Simulation summary

r²SCAN molecular dynamics run on H-terminated Si(100)-(2×1) (initially one H per dimer atom) with 6.8 H atoms per nm² replaced by Br, recoil ejection of Br from the surface, single trajectory, topmost Br bonded to 1 surface Si atom and given 4.862 eV of kinetic energy along the outward normal, 1.18 nm² supercell, T = 0 K finished: force pulling the Br atom back toward the surface at 16.17 fs = 2.33 eV/Å, force pulling the Br atom back toward the surface at 34.9 fs = 2.22 eV/Å, force pulling the Br atom back toward the surface at 53.61 fs = 1.97 eV/Å, force pulling the Br atom back toward the surface at 81.43 fs = 1.40 eV/Å, force pulling the Br atom back toward the surface at 121.18 fs = 0.34 eV/Å